Formula, Space group, Case, Method, Result
trigonal Zn2SeS, P3m1, +1% strain applied along the [11-20] axis, PET-OMat-S (machine-learned potential), strain energy Es 0.558 meV atom⁻¹; tension-positive uniaxial stress 0.802 GPa
In2TeS, Fmmm, +1% biaxial strain in the (001) plane, DFT-PBEsol, strain energy Es 0.990 meV atom⁻¹; mean biaxial stress (tension positive) 0.554 GPa
SrAu2, P6/mmm, -0.5% biaxial strain in the (0001) plane, PET-OMAD-S (machine-learned potential), strain energy Es 0.586 meV atom⁻¹; mean biaxial stress (tension positive) -0.776 GPa
Ba2SbI, P4/mmm, +1.6% biaxial strain in the (001) plane, revPBE+D3(BJ), strain energy Es 4.112 meV atom⁻¹; mean biaxial stress (tension positive) 0.957 GPa
rhombohedral InGa6As7 (indium gallium arsenide), R3m, "(11-20) in-plane biaxial strain of +1.6%, no out-of-plane cell relaxation", DFT-PBEsol, strain energy Es 5.501 meV atom⁻¹; mean biaxial stress (tension positive) 2.396 GPa
Y2ScInN4, Cm, -0.75% uniaxial strain along [100], DFT-PBE, strain energy Es 0.717 meV atom⁻¹; tension-positive uniaxial stress -2.133 GPa
monoclinic W2SSe2Te, Cm, sheared by +1.2% between the [001] and [010] axes, MACE-MPA-0+D3(BJ) (machine-learned potential), strain energy Es 0.640 meV atom⁻¹; shear stress σs 0.807 GPa
trigonal InAlSb2 (indium aluminum antimonide), P3m1, under biaxial strain of +1% in the (0001) plane, RPBE, strain energy Es 1.884 meV atom⁻¹; mean biaxial stress (tension positive) 0.855 GPa